Simulation summary

La4N2Se3 (C2/c); r²SCAN+rVV10; r2SCAN BTE phonon thermal conductivity κph in the direction of poorest heat conduction at 300 K 2.21 W/m·K; proportion of κ_lat due to interband phonon tunnelling at 300 K (r2SCAN with vdW interactions) 8 %; average frequency-normalised phonon broadening at 300 K from r2SCAN including dispersion interactions 1.4 %; anisotropy factor κ_lat(max)/κ_lat(min) at T = 300 K from the BTE with the r2SCAN meta-GGA 1.28; phonon mean-free-path at a normalised accumulated thermal conductivity of 0.5 at 300 K (Peierls–Boltzmann equation, r²SCAN) 25.9 nm; Tr(κL)/3 of the isotopically pure material at 300 K (BTE, r2SCAN functional) 2.57 W/m·K